Simulation summary

We ran r²SCAN on Ti5Sc3N8 (R-3m, #166) and found that its net magnetic moment is 0.00 μB/atom. When Sn3Al2BiP2Se4S8I (P1, #1) is calculated with r2SCAN+rVV10, the net magnetic moment is 0.00 μB/atom.